First-principles data

DFT-HSE06 gives interstitial Ag in anatase TiO2 (I41/amd) (remark: a lower state may be missing; this method missed its lab check on levels) a ZPL of the conduction-band-to-defect transition (initial charge state +3) of 1.94 eV, a structural relaxation energy after a defect of charge +3 captures an electron of 1.22 eV, a ⟨ħω⟩ (e⁻ capture, initial q = +3) of 74 meV, a lower bound on the electron–phonon coupling strength (Huang–Rhys S) for electron capture at defect charge +3 of 16.4 and a classical activation energy for non-radiative electron capture by a centre of charge +3 of 0.11 eV.
DD-RSH-CAM predicts that Na replacing Ti (Na_{Ti}) in tetragonal lead titanate (P4mm, no. 99) (remark: a charge may not be stable) has a ZPL of the conduction-band-to-defect transition (initial charge state -2) of 3.18 eV, a structural relaxation energy after a defect of charge -2 captures an electron of 1.09 eV, a ⟨ħω⟩ (e⁻ capture, initial q = -2) of 47 meV, a lower bound on the electron–phonon coupling strength (Huang–Rhys S) for electron capture at defect charge -2 of 23.1, a classical activation energy for non-radiative electron capture by a centre of charge -2 of 1.00 eV and a PL band maximum ħω_max for radiative capture of a CBM electron in charge state -2 of 2.09 eV.